formula, system, functional, remark, result
freestanding (001)-oriented antipolar Pbca ZrO2 thin film with a thickness of 2 cation layers, "indexed on a 10.1 × 5.3 × 5.1 Å cell, bare", r2SCAN+rVV10, "not checked against measurements; the film left that phase as it relaxed, and what it became depends on the search", mean bond length of surface oxygen with 2 cation neighbours 2.02 angstrom; mean Bader charge qB of μ_2-O at the surface -1.28 e; mean bond length of surface oxygen with 3 cation neighbours 2.09 angstrom; mean Bader charge qB of μ_3-O at the surface -1.32 e
freestanding (001)-oriented monoclinic Hf0.5Zr0.5O2 (P21/c) thin film with a thickness of 6 cation layers, "Hf and Zr in alternate planes, in-plane lattice relaxed, with areas as cut, bare", r2SCAN+rVV10, "not checked against measurements; the film left that phase as it relaxed, and what it became depends on the search", mean bond length of surface oxygen with 2 cation neighbours 1.98 angstrom; mean Bader charge qB of μ_2-O at the surface -1.24 e; mean bond length of surface oxygen with 4 cation neighbours 2.22 angstrom; mean Bader charge qB of μ_4-O at the surface -1.37 e
freestanding (100)-oriented monoclinic HfO2 (P21/c) thin film with a thickness of 6 cation layers, "at +3% biaxial strain, bare", r2SCAN+rVV10, not checked against measurements, mean bond length of surface oxygen with 2 cation neighbours 1.97 angstrom; mean Bader charge qB of μ_2-O at the surface -1.21 e; mean bond length of surface oxygen with 4 cation neighbours 2.27 angstrom; mean Bader charge qB of μ_4-O at the surface -1.38 e
unsupported (010) thin film of brookite-phase TiO2 with 3 cation layers, "indexed on a 9.2 × 5.4 × 5.1 Å cell, bare", r2SCAN+rVV10, not checked against measurements, mean bond length of surface oxygen with 2 cation neighbours 1.83 angstrom; mean Bader charge qB of μ_2-O at the surface -1.08 e; mean bond length of surface oxygen with 3 cation neighbours 1.95 angstrom; mean Bader charge qB of μ_3-O at the surface -1.18 e